ordered In₀.₇₅Ga₀.₂₅P₀.₂₅Sb₀.₇₅ in P1, neutral native indium interstitial (Inᵢ), 32-atom supercell, elemental reference states
functional: OFR2
remark: doubtful: it includes the strain energy of another functional's geometry
defect formation energy: 1.68 eV

CoNi₂Si₄Ti₂ in P3m1, neutral nickel-on-cobalt antisite (Ni_Co), 36-atom supercell, elemental reference states
functional: SOGGA
defect formation energy: -0.07 eV

hexagonal Al3 Pd2 U1 in P6/mmm, neutral antisite palladium on the uranium sublattice, vs. pure elements, 36 atoms/cell
functional: PBEsol+D3(BJ)
remark: not the ground state
defect formation energy: 0.55 eV

AlAs₂In₂P in P3m1, neutral vacancy on the indium sublattice (V_In) (site 3 of 4), 48-atom supercell, elemental reference states
functional: r2SCAN+D3(BJ)-ATM
remark: doubtful
defect formation energy: 3.55 eV

AlN₆Sc₅ in Cmmm, neutral vacancy on the scandium sublattice (V_Sc) (site 2 of 3), 24-atom supercell, elemental reference states
functional: SevenNet-l3i5 (machine-learned potential)
defect formation energy: 8.21 eV

BaSr2Sc2O6 in I4/mmm, neutral Sr interstitial, 33-atom cell, from the pure elements
functional: r2SCAN+D3(BJ)-ATM
defect formation energy: 4.73 eV

NNb₃Si in Cmcm, neutral vacancy on the nitrogen sublattice (V_N), 30-atom supercell, elemental reference states
functional: r²SCAN
defect formation energy: 2.44 eV

Al₂As₆In₅Sb in Cm, neutral indium-on-aluminum antisite (In_Al) (next to 4 As), 28-atom supercell, elemental reference states
functional: r²SCAN
defect formation energy: 0.40 eV

AuCaGa₂Zn in Imm2, neutral gold-on-gallium antisite (Au_Ga) (4-fold site), 25-atom supercell, elemental reference states
functional: SevenNet-l3i5 (machine-learned potential)
defect formation energy: -0.08 eV

HgZn3S4 in R3m, neutral Hg vacancy (site 2 of 2), 48-atom cell, from the pure elements
functional: MACE-MPA-0 (machine-learned potential)
defect formation energy: 1.43 eV

CsCu4S3 in P4/mmm, neutral Cu vacancy, 32-atom cell, from the pure elements
functional: PBEsol
defect formation energy: 0.35 eV

Zr2BTe in P63/mmc, neutral Te vacancy, 32-atom cell, from the pure elements
functional: r2SCAN+SOC
defect formation energy: 3.37 eV

As₂Ga₃In₃P₄ in Pmm2, neutral phosphorus-on-arsenic antisite (P_As) (next to 4 In), 24-atom supercell, elemental reference states
functional: r²SCAN
defect formation energy: -0.06 eV

CuIn₄MnSe₈ in R3m, neutral native indium interstitial (Inᵢ), 28-atom supercell, elemental reference states
functional: r²SCAN
defect formation energy: -0.40 eV

GeSi₂ in P2/m, neutral vacancy on the germanium sublattice (V_Ge) (site 1 of 2), supercell of 48 atoms, under germanium-rich conditions
functional: r²SCAN
defect formation energy: 3.80 eV

In₃SSe₂ in C2/m, neutral selenium-on-sulfur antisite (Se_S), 36-atom supercell, elemental reference states
functional: r2SCAN+rVV10
remark: doubtful: it includes the strain energy of another functional's geometry
defect formation energy: 0.21 eV